{"compound": "NH₃(a) → NH₂(a) + H(a) on the Mo(110) surface with a preadsorbed iodine density of 6.2 atoms/nm²", "system": "A = 1.12 nm²", "method": "RPBE//rev-vdW-DF2", "remark": "any barrier to entering the layer is left out", "transition-state energy referenced to the vapor-phase reactant [eV]": 0.92}